{"compound": "Ru(tmm) adsorbed on Al/Ru-terminated RuAl(110)", "system": "tmm: trimethylenemethane", "method": "rev-vdW-DF2", "d_min(Ru_ads-Ru_surf) [Å]": 2.32, "nearest surface Al distance from adsorbate Ru [Å]": 2.47, "nearest surface Ru distance from adsorbate C [Å]": 2.18, "nearest surface Ru distance from adsorbate H [Å]": 1.95, "intra-adsorbate Ru–C bond length [Å]": 2.06, "longest C–C bond in the adsorbed species [Å]": 1.51}
{"compound": "Ru(acac)2(CO)2 adsorbed on Ru/Si-terminated CsCl-type RuSi(110)", "system": "acac: acetylacetonate", "method": "rev-vdW-DF2", "d_min(Ru_ads-Ru_surf) [Å]": 3.04, "nearest surface Si distance from adsorbate O [Å]": 1.76}